When Al₄P₂BiSb (Pmm2, #25) (-1.2% axial strain in the [010] direction) is calculated with PBEsol (remark: without LO-TO splitting), the highest-frequency Γ mode without LO–TO splitting is 384 1/cm.

We ran SevenNet-0 (machine-learned potential) on LiBPbO4 (I-4) (remark: without LO-TO splitting) and found that its highest-frequency Γ mode without LO–TO splitting is 758 1/cm.

We ran PBEsol on ordered InP₀.₂₅As₀.₇₅ (P4̄3m, #215) (remark: without LO-TO splitting) and found that its highest-frequency Γ mode without LO–TO splitting is 294 1/cm.

When LiPbGe (P63/mmc) is calculated with r2SCAN (remark: without LO-TO splitting), the highest-frequency Γ mode without LO–TO splitting is 286 1/cm.